Simulation summary

As measured, HfO2 (phase not stated) has an electron affinity of 2.7 eV. We ran PBE on a (1 0 0) slab of HfO<sub>2</sub> (hafnium oxide) (C2/m) (6.3 Å thick film) and found that its CBM depth below vacuum is 2.47 eV.